[RPBE on r²SCAN geometries] hydroxylated monoclinic HfO2(001), with 7.6 bridging OH per nm², then modified (OH replaced by F: 5.7 per nm²), recoil ejection of HfF from the surface, collective outward-normal kick to HfF including bridging ligands, 4 Hf-O, 1 Hf-F and 1 F-Hf surface bonds, Hf 1.16 Å below the highest atom, 1.06 nm² cell, 0 K (remark: not checked against measurements): E_removal (neutral HfF to infinite separation, unrelaxed) = 18.04 eV
[HSE06 on r²SCAN geometries] Si0.5Ge0.5(100), with OH on each dimer's Si and H on its Ge, on alternate sides of the row, recoil ejection of Si(OH) from the surface, kick along the outward normal to the group Si(OH) as a whole, which has 3 Si-Ge bonds to the surface and whose Si lies 2.10 Å below the highest atom, 1.22 nm² cell at 0 K (remark: not checked against measurements): E_removal (neutral Si(OH) to infinite separation, unrelaxed) = 5.78 eV